DFT results

Calculations on a freestanding (100)-oriented cubic Fm-3m HfO2 thin film with a thickness of 6 cation layers (25 Å² surface cell, 1 H2O added to each of the top and bottom faces) with r²SCAN+rVV10 (remark: not checked against measurements; the film left that phase as it relaxed, and what it became depends on the search; sensitive to the arrangement of H; the k-mesh can miss a band edge) yield an ionisation energy (mean of both faces) of 6.77 eV, an electron affinity (mean of both faces) of 2.09 eV and a calculated band gap (counting any surface states) of 4.68 eV.